DFT results

| Compound | Symmetry | Case | Functional | Result | lab value |
|---|---|---|---|---|---|
| Ni3Fe | P63/mmc | - | DFT-HSE06 | density of states within about 0.2 eV of the Fermi level 0.262 states/eV per atom; spin polarisation near the Fermi level -10.84 %; shear modulus (Hill average) 38.80 GPa; Young's modulus (Hill average) 108.2 GPa; largest spin moment on one atom 3.563 μB; energy relative to the Pm-3m structure 81.96 meV/atom | Ni3Fe (phase not stated): ordered moment 2.97 μB (for Fe, ordered alloy, order about 0.9 assumed, neutron diffraction) |
| rhodochrosite (MnCO₃) | - | +2% uniaxial strain along [0001] | mBJ | magnetic moment 0.0 μB per atom | - |